First-principles data

otherwise H-covered Ge(001)-2×1 with its in-plane lattice constant strained by −3.0%, reaction Cl* + H* → HCl(g) (recombinative desorption; both atoms leave one Ge atom) with both atoms from the first of two neighbouring top atoms that aren't dimerised (GeH-Cl and GeH-H), surface cell area 2.41 nm² by rev-vdW-DF2//r2SCAN+rVV10 (remark: not checked against measurements) → reaction energy (to the separated products) 1.10 eV, reaction energy (to the adsorbed products, before desorption) 0.91 eV, desorption energy of the gaseous product 0.19 eV
surface reaction CHCCH_ads → CHC_ads + CH_ads over Cu(111) by rev-vdW-DF2 (remark: not checked against measurements) → reaction energy (each species adsorbed separately) 1.09 eV
the reaction SiBr2Cl* → SiBr2* + Cl* on Si-terminated ZrSi2(021) (axes c < a < b) by rev-vdW-DF2 (remark: not checked against measurements) → reaction energy (each species adsorbed separately) -0.72 eV
clean Mo(110), reaction phenol → C6H5O* + H* (by C-H scission), 1.12 nm² surface unit cell by r2SCAN+rVV10 (remark: not checked against measurements) → reaction energy (from the separated reactants to the adsorbed products) -2.99 eV
surface reaction W(CH$_{3}$)$_{2}$_ads → W(CH$_{3}$)_ads + CH$_{3}$_ads over W(110) by optB88-vdW//rev-vdW-DF2 (remark: this method puts whole depositions too far uphill) → reaction energy (each species adsorbed separately) 0.28 eV
CH$_{3}$CH$_{2}$CH$_{2}$CH* → CH$_{3}$CH$_{2}$CH$_{2}$C* + H* on Al/Sc-terminated Al$_{3}$Sc(111) by rev-vdW-DF2 (remark: not checked against measurements) → reaction energy (each species adsorbed separately) 0.50 eV
C$_{2}$H$_{5}$* dissociation to CH$_{3}$CH* + H* over Si-terminated TiSi(210) (lattice constants b < c < a) by rev-vdW-DF2 (remark: not checked against measurements) → reaction energy (each species adsorbed separately) -0.27 eV
the reaction TaF2* + H* → TaF* + HF* on Al-terminated Al3Ta(110) by optB88-vdW//rev-vdW-DF2 (remark: this method puts whole depositions too far uphill) → reaction energy (each species adsorbed separately) 1.62 eV
bare Ru(0001), reaction TaCl5 → TaCl4* + Cl* at a full inhibitor layer of aniline (bound by aniline → C6H6N* + ½ H2; 1.9 per nm²), 1.57 nm² cell by optB88-vdW//r2SCAN+rVV10 (remark: not checked against measurements; the inhibitors move aside, over an unknown barrier) → reaction energy (from the separated reactants to the adsorbed products) -2.74 eV
clean C54-TiSi$_{2}$(001), reaction Ru(cymene)(chd) → Ru(chd)* + cymene* (Ru(cymene)(chd) = (1,3-cyclohexadiene)(p-cymene)ruthenium), 1.57 nm² surface unit cell by RPBE//r2SCAN+rVV10 (remark: not checked against measurements; other bonds change too; the slab has a lower form) → reaction energy (from the separated reactants to the adsorbed products, with the surface annealed) -1.13 eV
the reaction Ir(CH2CHCH2)3* → Ir(CH2CHCH2)2(CH2CCH2)* + H* on Si-terminated IrSi(011) (axes b < a < c) by optB88-vdW//rev-vdW-DF2 (remark: this method puts whole depositions too far uphill) → reaction energy (each species adsorbed separately) -0.86 eV
loss of one Cl atom from adsorbed SiH$_{2}$Cl$_{2}$ to the surface, forming SiH$_{2}$Cl* and Cl*, on Si-terminated TaSi$_{2}$(10-12) by rev-vdW-DF2 (remark: not checked against measurements) → reaction energy (each species adsorbed separately) -0.64 eV
conversion of Al(N(CH$_{3}$)$_{2}$)F(ad) to AlF(ad) + N(CH$_{3}$)$_{2}$(ad) on the mixed Al/Ir termination of IrAl(110) by RPBE//rev-vdW-DF2 (remark: this method puts whole depositions too far uphill) → reaction energy (each species adsorbed separately) 0.60 eV
otherwise H-covered Si(001)-2×1, reaction SiH3* + H* → SiH2* + H2(g) (elimination from an adsorbed fragment; the group's H leaves with the other site's H) at the two atoms of one dimer (Ge-SiH3 and Ge-H), 2.36 nm² cell by RPBE//r2SCAN+rVV10 (remark: not checked against measurements; a structure isn't fully relaxed; its electronic state is in doubt; the path's product lies well above the lowest) → reaction energy (to the adsorbed products, before desorption) 2.14 eV, desorption energy of the gaseous product -0.03 eV
clean Pt(111), reaction MoO2Cl2 → MoO2Cl* + Cl* at a full inhibitor layer of trimethoxy(propyl)silane (bound by Si(nPr)(OMe)3 → SiC6H15O3* + ½ H2; 1.8 per nm²), less one molecule per cell,, 1.67 nm² surface unit cell by r2SCAN+rVV10 (remark: not checked against measurements) → reaction energy (from the separated reactants to the adsorbed products) -2.34 eV
methylated amorphous SiO$_{2}$ with 2.8 Si-CH$_{3}$/nm² and 1.4 OH/nm² (model of SiOCH), reaction EtSH → SEt* + H* (by S-H scission, opening one of the surface's Si-O bonds; EtSH = ethanethiol), 1.45 nm² surface unit cell by r2SCAN+rVV10 (remark: not checked against measurements; one patch of a glass that a learned potential made; the slab may have a lower form) → reaction energy (from the separated reactants to the adsorbed products) -0.34 eV
bond cleavage in CH$_{3}$F* yielding CH$_{3}$* and F* on the Mo/N-terminated (001) facet of β-phase Mo$_{2}$N by RPBE//rev-vdW-DF2 (remark: not checked against measurements) → reaction energy (each species adsorbed separately) -1.72 eV
bare TiN(100) slab, reaction pyridine → C5H4N* + H* (by C-H scission, on the surface's metal atoms), 1.16 nm² surface unit cell by r2SCAN+rVV10 (remark: not checked against measurements; its electronic state is in doubt) → reaction energy (from the separated reactants to the adsorbed products) -0.69 eV
Si(100) (2×1) reconstructed surface with every dimer atom capped by one Cl, reaction Cl* + SiMe3(NMe2) → NMe2* + SiMe3Cl (SiMe3(NMe2) = (dimethylamino)trimethylsilane), 1.18 nm² surface unit cell by HSE06-D3(BJ)//r2SCAN+rVV10 (remark: not checked against measurements) → reaction energy (from the separated reactants to the adsorbed products) -0.60 eV, reaction energy (from the separated reactants to the separated products) -0.28 eV, desorption energy of the gaseous product 0.32 eV
reaction Al(CH3CH(CH2)CH3)(dmap)* → Al(CH3CH(CH2)CH3)* + dmap* on Al-terminated θ-CuAl2(001), dmap: 1-dimethylamino-2-propoxide by rev-vdW-DF2 (remark: this method puts whole depositions too far uphill) → reaction energy (each species adsorbed separately) 0.27 eV
H loss from CH$_{3}$C(CH)CH$_{3}$* to give CH$_{3}$C(CH)CH$_{2}$* and H* on the Si-terminated (10-11) facet of hexagonal-phase MoSi$_{2}$ by optB88-vdW//rev-vdW-DF2 (remark: not checked against measurements) → reaction energy (each species adsorbed separately) -0.34 eV
bare θ-TaN(0001), ending in Ta, etch step HCl(g) → Cl (on 3 Ta) + H (on 3 Ta) (HCl breaking its H-Cl bond), surface unit cell of 0.89 nm² by rev-vdW-DF2//r2SCAN+rVV10 (remark: not checked against measurements; its electronic state is in doubt; the surface is metastable, as it has a lower form) → reaction energy (from the separated reactants to the product) -3.88 eV
amorphous Al$_{2}$O$_{3}$ surface with an OH density of 7.2 nm⁻², reaction AcOH → OAc* + H* (by O-H scission; AcOH = acetic acid), 1.11 nm² surface unit cell by ωB97M-V//r2SCAN+rVV10 (remark: not checked against measurements; one patch of a glass that a learned potential made; the slab has a lower form) → reaction energy (from the separated reactants to the adsorbed products, with the surface annealed) -1.49 eV
hydroxylated monoclinic ZrO2(-111), with 4.5 bridging OH per nm², reaction aniline → NHPh* + H* (by N-H scission), 1.33 nm² cell by ωB97M-V//r2SCAN+rVV10 (remark: not checked against measurements) → reaction energy (from the separated reactants to the adsorbed products) -0.83 eV